Q: What does HSE06 give for Rb$_2$PdClF$_2$Br (space group Amm2)?
A: The E$_{form}$ is -1.88 eV atom⁻¹.